Calculated properties

1. monoclinic HfNbCoSi2 [C2/m, No. 12]: r2SCAN meta-GGA cell parameter a 9.625 Å, unit cell dimension b 3.817 Å, unit cell dimension c 9.190 Å, theoretical density 8.729 g/cm³, mean nearest-neighbor separation 2.404 Å, conventional unit cell angle β 119.4 deg
2. Y2PtTe, (11-20) thin film, thickness t ≈ 10 Å (ordered-cell indices), Ir substitution at the outermost Pt sites: DFT (PBEsol) workfunction 3.64 eV
3. BeZnTe2 [Pmc21], neutral Kr interstitial, 32-atom cell: DD-RSH-CAM calculated largest energy gap near the Fermi level 2.466 eV, calculated energy of the lowest unoccupied state relative to the highest occupied state 2.466 eV
4. orthorhombic Ca2NbNi3As4 [C222, No. 21], Sc_Ca center, substitution level 1/6: PBEsol+DMFT maximum long-time d-shell magnetic moment in the paramagnetic phase 0.261 Bohr magnetons, largest equal-time local magnetic moment of any d shell 1.780 Bohr magnetons
5. orthorhombic Zr2TiN [Immm, No. 71], (100) slab, 9.9 Å thick layer: DFT (PBEsol) workfunction 2.94 eV
6. tetragonal PtNiCu2 [I4/mmm, No. 139], Vac_Cu⁰ center, 32-atom cell, μ_i = μ_i(pure element): HSE06 hybrid DFT (remark: doubtful: it includes the strain energy of another functional's geometry) ΔE_f -2.47 eV
7. 4Hb-tantalum diselenide [P63/mmc, No. 194], Au_Ta center (site 2 of 2), substitution level 1/12: rVV10 energy of substitution 3.45 eV
8. monoclinic Ta10CoIr [C2/m, No. 12]: DFT (PBEsol) (remark: doubtful: it relaxed to a cell whose proportions differ from the given one's by over 8%) density of electronic states g(E) within roughly 0.4 eV on either side of the Fermi level 0.751 states/eV per atom, DOS spin polarization near E_F 2.58 %, maximum site-projected spin moment 0.661 Bohr magnetons, energy relative to the composition-weighted average of Ta5Ir and Ta5Co in their Cmmm forms 4.070 meV atom⁻¹